Within LDA, YNiIn$_2$ (space group Cmcm) is found to have an electronic density of states near the Fermi level (within about 0.2 eV) of 0.495 states/eV per atom.